{"compound": "H₂_ads → 2 H_ads on Mo(110) (preadsorbed Cp, 2.3 nm⁻²)", "system": "1.75 nm² cell", "method": "r2SCAN+rVV10//rev-vdW-DF2", "remark": "the same calculation in rev-vdW-DF2 missed its lab check on clean surfaces' barriers", "reverse activation barrier from the separately adsorbed products [eV]": 1.16, "energy of the transition state relative to the gas-phase reactant [eV]": -0.52}